CaNb$_4$O$_{11}$ in P6$_3$22
functional: r2SCAN
number of electrons in occupied 4d states per Nb atom: 2.4
occupied Nb 4d band center relative to the valence band maximum: -3.72 eV
number of electrons in occupied 2p states per O atom: 4.9
occupied O 2p band center relative to the valence band maximum: -2.26 eV

Ba$_6$N$_3$H$_2$Cl in P$\bar{3}$m1
functional: r²SCAN+rVV10
number of electrons in occupied 3p states per Cl atom: 5.7
occupied Cl 3p band center relative to the valence band maximum: -4.65 eV

KV2AsO8 in C2/m
functional: r2SCAN
number of electrons in occupied 3p states per K atom: 6.0
occupied K 3p band center relative to the valence band maximum: -10.73 eV
number of electrons in occupied 3d states per V atom: 3.0
occupied V 3d band center relative to the valence band maximum: -3.06 eV
number of electrons in occupied 4s states per As atom: 0.6
occupied As 4s band center relative to the valence band maximum: -9.38 eV

YNb$_2$Fe$_2$ in I4/mmm
functional: r2SCAN
number of electrons in occupied 4d states per Y atom: 2.0
occupied Y 4d band center relative to the Fermi level: -1.91 eV
number of electrons in occupied 4d states per Nb atom: 4.4
occupied Nb 4d band center relative to the Fermi level: -1.99 eV
number of electrons in occupied 3d states per Fe atom: 6.8
occupied Fe 3d band center relative to the Fermi level: -1.97 eV

Nb$_4$Rh in Fmmm
functional: r2SCAN
number of electrons in occupied 4d states per Nb atom: 4.2
occupied Nb 4d band center relative to the Fermi level: -1.84 eV
number of electrons in occupied 4d states per Rh atom: 8.2
occupied Rh 4d band center relative to the Fermi level: -2.94 eV

CaLaIrCu in Amm2
functional: r2SCAN
number of electrons in occupied 3d states per Cu atom: 9.8
occupied Cu 3d band center relative to the Fermi level: -3.17 eV

SrYNi$_2$P$_2$ in P6$_3$/mmc
functional: r2SCAN
number of electrons in occupied 4d states per Y atom: 2.1
number of electrons in occupied 3d states per Ni atom: 9.0
occupied Ni 3d band center relative to the Fermi level: -1.82 eV
number of electrons in occupied 3p states per P atom: 4.2
occupied P 3p band center relative to the Fermi level: -3.58 eV

SrAg$_2$SnS$_4$ in I222
functional: r2SCAN
number of electrons in occupied 4d states per Ag atom: 9.8
occupied Ag 4d band center relative to the valence band maximum: -4.27 eV
number of electrons in occupied 5s states per Sn atom: 1.2
occupied Sn 5s band center relative to the valence band maximum: -9.81 eV
number of electrons in occupied 5p states per Sn atom: 2.0
number of electrons in occupied 3p states per S atom: 4.9

La$_2$IrCu in P2$_1$/m
functional: r2SCAN
number of electrons in occupied 3d states per Cu atom: 9.7
occupied Cu 3d band center relative to the Fermi level: -3.22 eV

Sc$_6$Pd$_5$Bi in Immm
functional: r2SCAN
number of electrons in occupied 6p states per Bi atom: 3.9
occupied Bi 6p band center relative to the Fermi level: -3.59 eV

C12H8AgN3O5 in P-1
functional: r²SCAN+rVV10
number of electrons in occupied 2p states per N atom: 3.1
occupied N 2p band center relative to the valence band maximum: -6.32 eV
number of electrons in occupied 1s states per H atom: 0.6
occupied H 1s band center relative to the valence band maximum: -6.70 eV

La$_5$PdZn$_4$ in P4/mmm
functional: r2SCAN
number of electrons in occupied 5d states per La atom: 2.5
occupied La 5d band center relative to the Fermi level: -1.66 eV
number of electrons in occupied 4f states per La atom: 0.2
occupied La 4f band center relative to the Fermi level: -1.17 eV
number of electrons in occupied 4d states per Pd atom: 9.2
occupied Pd 4d band center relative to the Fermi level: -3.16 eV

HfZr$_2$Ni$_3$PdAs$_4$ in Pm
functional: r2SCAN
number of electrons in occupied 4d states per Pd atom: 9.2
occupied Pd 4d band center relative to the Fermi level: -3.77 eV
number of electrons in occupied 4s states per As atom: 1.5
occupied As 4s band center relative to the Fermi level: -12.24 eV
number of electrons in occupied 4p states per As atom: 3.8
occupied As 4p band center relative to the Fermi level: -4.39 eV

Y4AlSiO8N in P21/c
functional: r2SCAN
number of electrons in occupied 4d states per Y atom: 1.2
occupied Y 4d band center relative to the valence band maximum: -2.91 eV
number of electrons in occupied 3p states per Al atom: 0.7
occupied Al 3p band center relative to the valence band maximum: -3.32 eV
number of electrons in occupied 3p states per Si atom: 0.9
occupied Si 3p band center relative to the valence band maximum: -4.28 eV

CoRh$_6$Ga$_5$ in Immm
functional: r2SCAN
number of electrons in occupied 3d states per Co atom: 7.6
occupied Co 3d band center relative to the Fermi level: -2.47 eV
number of electrons in occupied 4d states per Rh atom: 8.4
occupied Rh 4d band center relative to the Fermi level: -3.03 eV
number of electrons in occupied 4s states per Ga atom: 1.0
occupied Ga 4s band center relative to the Fermi level: -8.03 eV

C$_6$H$_{16}$Cl$_6$HfN$_2$S$_2$ in P2$_1$/c
functional: r²SCAN+rVV10
number of electrons in occupied 2p states per C atom: 2.9
occupied C 2p band center relative to the valence band maximum: -4.60 eV
number of electrons in occupied 3p states per S atom: 4.0
occupied S 3p band center relative to the valence band maximum: -2.73 eV
number of electrons in occupied 3p states per Cl atom: 5.5
occupied Cl 3p band center relative to the valence band maximum: -1.21 eV

MnTi2Te4 in C2/m
functional: r2SCAN
number of electrons in occupied 3d states per Mn atom: 5.4
occupied Mn 3d band center relative to the Fermi level: -3.59 eV
number of electrons in occupied 3d states per Ti atom: 2.8
occupied Ti 3d band center relative to the Fermi level: -1.92 eV
number of electrons in occupied 5s states per Te atom: 1.8
occupied Te 5s band center relative to the Fermi level: -11.49 eV

Ag2UW2O10 in Pnma
functional: r2SCAN
number of electrons in occupied 5d states per W atom: 3.1
occupied W 5d band center relative to the valence band maximum: -5.34 eV
number of electrons in occupied 2p states per O atom: 4.7
occupied O 2p band center relative to the valence band maximum: -3.64 eV

LaS2 in Pnma
functional: r2SCAN
number of electrons in occupied 5d states per La atom: 1.8
number of electrons in occupied 4f states per La atom: 0.2
occupied La 4f band center relative to the valence band maximum: -1.86 eV
number of electrons in occupied 3p states per S atom: 4.5
occupied S 3p band center relative to the valence band maximum: -2.65 eV

Zr$_6$In$_2$Al in P$\bar{6}$2m
functional: r2SCAN
number of electrons in occupied 3p states per Al atom: 2.4
occupied Al 3p band center relative to the Fermi level: -1.79 eV

CeAcVN4 in Cmcm
functional: r2SCAN
number of electrons in occupied 5d states per Ce atom: 1.6
occupied Ce 5d band center relative to the Fermi level: -2.85 eV
number of electrons in occupied 4f states per Ce atom: 1.0
occupied Ce 4f band center relative to the Fermi level: -1.24 eV
number of electrons in occupied 6d states per Ac atom: 1.3
occupied Ac 6d band center relative to the Fermi level: -3.07 eV

FeHPO$_4$ in Pnma
functional: r²SCAN+U
number of electrons in occupied 2p states per O atom: 5.1
occupied O 2p band center relative to the valence band maximum: -4.42 eV

Ba$_2$SrWO$_6$ in C2/m
functional: r2SCAN
number of electrons in occupied 5p states per Ba atom: 5.9
occupied Ba 5p band center relative to the valence band maximum: -10.78 eV
number of electrons in occupied 5d states per W atom: 3.0
occupied W 5d band center relative to the valence band maximum: -3.74 eV
number of electrons in occupied 2p states per O atom: 5.1
occupied O 2p band center relative to the valence band maximum: -1.72 eV

NbVO$_4$ in C2/c
functional: r²SCAN+U
number of electrons in occupied 4d states per Nb atom: 2.5
occupied Nb 4d band center relative to the valence band maximum: -5.87 eV
number of electrons in occupied 3d states per V atom: 3.1
occupied V 3d band center relative to the valence band maximum: -2.61 eV
number of electrons in occupied 2p states per O atom: 4.9
occupied O 2p band center relative to the valence band maximum: -4.65 eV

Hf$_5$ZnBi$_3$ in P6$_3$/mcm
functional: r2SCAN
number of electrons in occupied 6p states per Bi atom: 3.5
occupied Bi 6p band center relative to the Fermi level: -4.07 eV

Rb$_2$Bi(IO$_3$)$_5$ in Aem2
functional: r2SCAN
number of electrons in occupied 4p states per Rb atom: 6.0
occupied Rb 4p band center relative to the valence band maximum: -8.43 eV
number of electrons in occupied 6s states per Bi atom: 1.9
occupied Bi 6s band center relative to the valence band maximum: -7.75 eV
number of electrons in occupied 6p states per Bi atom: 1.2
occupied Bi 6p band center relative to the valence band maximum: -3.83 eV

LiTl$_2$Pu$_3$O$_{12}$ in C2/m
functional: r²SCAN+U
number of electrons in occupied 5f states per Pu atom: 4.8
occupied Pu 5f band center relative to the valence band maximum: -2.17 eV
number of electrons in occupied 2p states per O atom: 4.4
occupied O 2p band center relative to the valence band maximum: -2.52 eV

Hf2VNi2Pd2As4 in Pm
functional: r2SCAN
number of electrons in occupied 5d states per Hf atom: 3.1
occupied Hf 5d band center relative to the Fermi level: -3.25 eV
number of electrons in occupied 3d states per V atom: 3.9
occupied V 3d band center relative to the Fermi level: -1.80 eV
number of electrons in occupied 3d states per Ni atom: 8.9
occupied Ni 3d band center relative to the Fermi level: -2.32 eV

La2Ag2Ti3O10 in I4/mmm
functional: r2SCAN
number of electrons in occupied 3d states per Ti atom: 2.0
occupied Ti 3d band center relative to the valence band maximum: -3.53 eV
number of electrons in occupied 2p states per O atom: 4.9
occupied O 2p band center relative to the valence band maximum: -2.57 eV

RhPtZn$_2$ in Fm$\bar{3}$m
functional: r2SCAN
number of electrons in occupied 4d states per Rh atom: 8.8
occupied Rh 4d band center relative to the Fermi level: -2.04 eV
number of electrons in occupied 5d states per Pt atom: 9.3
occupied Pt 5d band center relative to the Fermi level: -3.31 eV
number of electrons in occupied 3d states per Zn atom: 10
occupied Zn 3d band center relative to the Fermi level: -7.05 eV

MgGa2SnN4 in I-42m
functional: r2SCAN
number of electrons in occupied 5p states per Sn atom: 1.2
occupied Sn 5p band center relative to the valence band maximum: -3.12 eV
number of electrons in occupied 2p states per N atom: 4.4
occupied N 2p band center relative to the valence band maximum: -2.34 eV

copper bismuth oxide in I4/mmm
functional: r²SCAN+U
number of electrons in occupied 2p states per O atom: 5.0
occupied O 2p band center relative to the valence band maximum: -2.73 eV